We ran HSE06@PBE on ordered Ga0.5Al0.5N (010) (space group Cm, monoclinic) (7.9-Å-thick slab) and found that its theoretical minimum vertical band gap is 3.507 eV. We ran r2SCAN meta-GGA on GaAlNP (11-20) (space group P3m1, trigonal) (7.0-Å-thick slab) and found that its theoretical minimum vertical band gap is 1.575 eV.